Calculated properties

According to SevenNet-0 (machine-learned potential), the Au-Cu-Sn compound Au3CuSn4 (#12) (-1% biaxial strain in the (001) plane) has an elastic strain energy of 0.598 meV/atom and a mean in-plane stress σ_∥ (positive = tensile) of -0.438 GPa.
According to PET-MAD-S 1.6 (machine-learned potential), ordered LiTa0.5Nb0.5O3 (#146) (+3% biaxial strain in the (0001) plane, other dimensions held) has an elastic strain energy of 19.89 meV/atom and a mean in-plane stress σ_∥ (positive = tensile) of 9.157 GPa.
At the PBEsol level, ordered In0.5GaAl0.5Se3 (#146) (+1.6% biaxial strain in the (0001) plane) shows an elastic strain energy of 4.883 meV/atom and a mean in-plane stress σ_∥ (positive = tensile) of 2.192 GPa.
According to PET-MAD-S 1.6 (machine-learned potential), ordered Cd0.5Zn0.5S (#156) (+1% biaxial strain in the (0001) plane) has an elastic strain energy of 1.452 meV/atom and a mean in-plane stress σ_∥ (positive = tensile) of 1.030 GPa.
According to Vashishta (force field), silica (#19) (-1.5% biaxial strain in the (100) plane) has an elastic strain energy of 1.442 meV/atom and a mean in-plane stress σ_∥ (positive = tensile) of -1.130 GPa.
At the PBEsol level, wurtzite gallium nitride (#186) (+2.4% biaxial strain in the (11-20) plane, other dimensions held) shows an elastic strain energy of 17.72 meV/atom and a mean in-plane stress σ_∥ (positive = tensile) of 9.902 GPa.
At the MACE-MPA-0+D3(BJ) (machine-learned potential) level, SrTiGeO5 (P21/c) (-2.4% biaxial strain in the (001) plane) shows an elastic strain energy of 10.86 meV/atom and a mean in-plane stress σ_∥ (positive = tensile) of -5.812 GPa.
At the MEAM (force field) level, the Mn-Fe compound Mn2Fe3 (#69) (+1.2% uniaxial strain along [010]) shows an elastic strain energy of 1.003 meV/atom and a σ (uniaxial, tension positive) of 2.243 GPa.
According to r2SCAN+rVV10, MgSO (#160) (+1.6% biaxial strain in the (0001) plane, other dimensions held) has an elastic strain energy of 3.254 meV/atom and a mean in-plane stress σ_∥ (positive = tensile) of 2.542 GPa.
At the PET-OMat-S (machine-learned potential) level, iridium cobalt nickel silicide (Ir2CoNi5Si8) (#6) (+3% biaxial strain in the (001) plane) shows an elastic strain energy of 18.17 meV/atom and a mean in-plane stress σ_∥ (positive = tensile) of 7.197 GPa.
According to CHGNet 0.3.0 (machine-learned potential), Li8CoO6 (P63cm) (+2% uniaxial strain along [0001], other dimensions held) has an elastic strain energy of 1.040 meV/atom and a σ (uniaxial, tension positive) of 1.654 GPa.
At the MACE-MPA-0 (machine-learned potential) level, Pb2ZrNbO6 (P4/mmm) (-2.25% uniaxial strain along [001], other dimensions held) shows an elastic strain energy of 6.751 meV/atom and a σ (uniaxial, tension positive) of -7.007 GPa.
According to MACE-MPA-0 (machine-learned potential), Cu3NbSe2S2 (#35) (-1% biaxial strain in the (001) plane) has an elastic strain energy of 1.299 meV/atom and a mean in-plane stress σ_∥ (positive = tensile) of -0.945 GPa.
At the PBEsol level, Si6CGe5 (#156) (+1.5% biaxial strain in the (0001) plane) (remark: doubtful) shows an elastic strain energy of 5.024 meV/atom.
According to r2SCAN, CaHgOS (#186) (+0.8% biaxial strain in the (0001) plane) has an elastic strain energy of 0.888 meV/atom and a mean in-plane stress σ_∥ (positive = tensile) of 0.892 GPa.
According to MACE-MPA-0 (machine-learned potential), Hg4ZnSe5 (R3m) (-1% uniaxial strain along [0001]) has an elastic strain energy of 0.556 meV/atom and a σ (uniaxial, tension positive) of -0.599 GPa.